Formula; Functional; Remark; 0 K thermochemical threshold energy [eV]
gas-phase dissociative electron attachment e⁻ + ZrCp(OH) → Zr(OH)⁻ + Cp; r2SCAN-D4//ωB97X-D3(BJ); not checked against measurements; 4.02